Calculated properties

We ran PET-OMAD-S (machine-learned potential) on Ba2Ag4InSi3 in P-4m2 and found that its bulk modulus B$_{0}$ is 66 GPa.